DFT (r2SCAN) run on tetragonal Ag9Zn2Al [P4/mmm, No. 123] finished: mean atomic volume = 17 A^3/atom